First-principles data

Calculations on Sr4ZnRe2O12 (R-3m) with r²SCAN yield a mean Bader charge (Sr) of 1.67 e, a mean Bader charge (Zn) of 1.43 e, a mean Bader charge (Re) of 3.09 e and a mean Bader charge (O) of -1.19 e. With r²SCAN, we obtain for Fe2MnGa (P4/mmm) a mean Bader charge (Fe) of -0.03 e, a mean Bader charge (Mn) of 0.29 e and a mean Bader charge (Ga) of -0.22 e. Calculations on SrPt2CuAl (I-4m2, No. 119) with r²SCAN yield a mean Bader charge (Sr) of 1.42 e, a mean Bader charge (Pt) of -1.70 e, a mean Bader charge (Cu) of 0.12 e and a mean Bader charge (Al) of 1.87 e. Calculations on K2OsCOBr5 (Pnma, No. 62) with r2SCAN+rVV10 yield a mean Bader charge (K) of 0.87 e, a mean Bader charge (Os) of 1.11 e, a mean Bader charge (C) of 0.96 e, a mean Bader charge (O) of -1.21 e and a mean Bader charge (Br) of -0.52 e. Calculations on SrY5Te6 (C2/m, No. 12) with r2SCAN+rVV10 yield a mean Bader charge (Sr) of 1.36 e, a mean Bader charge (Y) of 1.64 e and a mean Bader charge (Te) of -1.60 e. With r²SCAN, we obtain for Sc2Ru4Al3 (P-3m1, No. 164) a mean Bader charge (Sc) of 1.51 e, a mean Bader charge (Ru) of -1.82 e and a mean Bader charge (Al) of 1.43 e. Calculations on NiCr11S16 (C2/m, No. 12) with r²SCAN yield a mean Bader charge (Ni) of 0.84 e, a mean Bader charge (Cr) of 1.35 e and a mean Bader charge (S) of -0.98 e. With r²SCAN, we obtain for Ca2Ag2In (Immm) a mean Bader charge (Ca) of 1.37 e, a mean Bader charge (Ag) of -0.96 e and a mean Bader charge (In) of -0.81 e. Calculations on Nb7Fe3B8 (P6/mmm, No. 191) with r²SCAN yield a mean Bader charge (Nb) of 1.28 e, a mean Bader charge (Fe) of -0.08 e and a mean Bader charge (B) of -1.09 e. With r²SCAN, we obtain for LaCoRuB2 (I-4m2, No. 119) a mean Bader charge (La) of 1.58 e, a mean Bader charge (Co) of -0.09 e, a mean Bader charge (Ru) of -0.50 e and a mean Bader charge (B) of -0.50 e. Calculations on MgMnInS4 (Imma, No. 74) with r²SCAN yield a mean Bader charge (Mg) of 1.68 e, a mean Bader charge (Mn) of 1.38 e, a mean Bader charge (In) of 1.47 e and a mean Bader charge (S) of -1.13 e. Calculations on Tl2CeCu2S4 (C2/m, No. 12) with r²SCAN yield a mean Bader charge (Tl) of 0.63 e, a mean Bader charge (Ce) of 1.90 e, a mean Bader charge (Cu) of 0.49 e and a mean Bader charge (S) of -1.03 e. Calculations on Y4RuPd (C2/c, No. 15) with r²SCAN yield a mean Bader charge (Y) of 1.25 e, a mean Bader charge (Ru) of -2.43 e and a mean Bader charge (Pd) of -2.56 e. Calculations on KBiF6 (P42/mcm) with r²SCAN yield a mean Bader charge (K) of 0.93 e, a mean Bader charge (Bi) of 3.03 e and a mean Bader charge (F) of -0.66 e. With r²SCAN, we obtain for Pd4SiAs (Pnma) a mean Bader charge (Pd) of -0.22 e, a mean Bader charge (Si) of 0.83 e and a mean Bader charge (As) of 0.05 e. Calculations on La2Pd3Ge (Fmmm, No. 69) with r²SCAN yield a mean Bader charge (La) of 1.60 e, a mean Bader charge (Pd) of -0.90 e and a mean Bader charge (Ge) of -0.50 e. Calculations on Ca2Mn2Ni15 (R-3m, No. 166) with r²SCAN yield a mean Bader charge (Ca) of 1.36 e, a mean Bader charge (Mn) of 0.65 e and a mean Bader charge (Ni) of -0.27 e. With r²SCAN, we obtain for CaPtCuGe2 (I-4m2) a mean Bader charge (Ca) of 1.43 e, a mean Bader charge (Pt) of -1.07 e, a mean Bader charge (Cu) of -0.02 e and a mean Bader charge (Ge) of -0.17 e. With r²SCAN, we obtain for Tb2Ir3Ge5 (Ibam, No. 72) a mean Bader charge (Tb) of 1.68 e, a mean Bader charge (Ir) of -1.22 e and a mean Bader charge (Ge) of 0.06 e. Calculations on RbK2Sn2Br7 (Imm2, No. 44) with r2SCAN+rVV10 yield a mean Bader charge (Rb) of 0.90 e, a mean Bader charge (K) of 0.83 e, a mean Bader charge (Sn) of 1.15 e and a mean Bader charge (Br) of -0.69 e. With r²SCAN, we obtain for AuTiS2 (R-3m, No. 166) a mean Bader charge (Au) of 0.17 e, a mean Bader charge (Ti) of 1.73 e and a mean Bader charge (S) of -0.95 e. Calculations on NbMn4Ir (F-43m, No. 216) with r²SCAN yield a mean Bader charge (Nb) of 1.11 e, a mean Bader charge (Mn) of 0.08 e and a mean Bader charge (Ir) of -1.44 e. With r²SCAN, we obtain for Ba2Pt8As (Amm2, No. 38) a mean Bader charge (Ba) of 1.35 e, a mean Bader charge (Pt) of -0.37 e and a mean Bader charge (As) of 0.24 e. With r²SCAN, we obtain for PdPt5Sb2 (Pbam) a mean Bader charge (Pd) of -0.14 e, a mean Bader charge (Pt) of -0.36 e and a mean Bader charge (Sb) of 0.98 e. With r²SCAN, we obtain for Cu2AuZnAl (P2_1/m, No. 11) a mean Bader charge (Cu) of -0.22 e, a mean Bader charge (Au) of -1.63 e, a mean Bader charge (Zn) of 0.32 e and a mean Bader charge (Al) of 1.75 e. With r²SCAN, we obtain for Na3Ba7Rh2 (Cmmm) a mean Bader charge (Na) of -0.53 e, a mean Bader charge (Ba) of 0.78 e and a mean Bader charge (Rh) of -1.95 e. Calculations on ScCoSn4 (I4/mcm) with r²SCAN yield a mean Bader charge (Sc) of 1.44 e, a mean Bader charge (Co) of -0.48 e and a mean Bader charge (Sn) of -0.24 e. Calculations on Y3Bi2As (I4/mmm) with r2SCAN+rVV10 yield a mean Bader charge (Y) of 1.74 e, a mean Bader charge (Bi) of -1.67 e and a mean Bader charge (As) of -1.89 e. Calculations on Hf2V3Ge4 (P2_1/c, No. 14) with r²SCAN yield a mean Bader charge (Hf) of 1.44 e, a mean Bader charge (V) of 0.83 e and a mean Bader charge (Ge) of -1.35 e. With r²SCAN, we obtain for TaNiPt (Ama2, No. 40) a mean Bader charge (Ta) of 1.58 e, a mean Bader charge (Ni) of -0.37 e and a mean Bader charge (Pt) of -1.21 e. Calculations on FeCr(PO4)2 (R3) with r2SCAN+U yield a mean Bader charge (Fe) of 2.04 e, a mean Bader charge (Cr) of 2.00 e, a mean Bader charge (P) of 3.90 e and a mean Bader charge (O) of -1.48 e. With r²SCAN, we obtain for Nb3B3C (Cmcm) a mean Bader charge (Nb) of 1.46 e, a mean Bader charge (B) of -0.84 e and a mean Bader charge (C) of -1.86 e.